Computed values

r2SCAN run on L21 Pd2MnSn finished: volumetric mass density = 9.84 g/cc, formation energy with respect to competing phases = -5 meV/atom, cohesive energy Ec = 4.20 eV per atom, DOS at the Fermi level = 0.38 per eV per atom
r2SCAN run on tetragonal Ag2 Be1 S4 Sn1 in I-42m, no. 121 finished: volumetric mass density = 4.63 g/cc, formation energy with respect to competing phases = 35 meV/atom
r²SCAN+rVV10 run on monoclinic In3 Se2 Te2 in C2/m, no. 12 finished: volumetric mass density = 6.47 g/cc, formation energy with respect to competing phases = 34 meV/atom, cohesive energy Ec = 3.14 eV per atom, DOS at the Fermi level = 0.20 per eV per atom
r²SCAN+rVV10 run on tetragonal As1 S1 Sc1 in P4/nmm, no. 129 finished: volumetric mass density = 4.67 g/cc, formation energy with respect to competing phases = 31 meV/atom, cohesive energy Ec = 5.01 eV per atom, DOS at the Fermi level = 0.08 per eV per atom
r2SCAN run on antiperovskite Sc3InN finished: volumetric mass density = 4.96 g/cc, formation energy with respect to competing phases = -113 meV/atom, cohesive energy Ec = 5.12 eV per atom, DOS at the Fermi level = 0.47 per eV per atom
r2SCAN run on Zr6AlO in R-3 finished: volumetric mass density = 6.18 g/cc, formation energy with respect to competing phases = 89 meV/atom, cohesive energy Ec = 5.90 eV per atom, DOS at the Fermi level = 0.87 per eV per atom
r²SCAN+rVV10 run on MgZn2S3 in Imm2 finished: volumetric mass density = 3.41 g/cc, formation energy with respect to competing phases = 31 meV/atom, cohesive energy Ec = 3.59 eV per atom
r²SCAN+rVV10 run on monoclinic Bi4 Cl2 O5 in P21/c, no. 14 finished: volumetric mass density = 7.10 g/cc, formation energy with respect to competing phases = 80 meV/atom, cohesive energy Ec = 3.83 eV per atom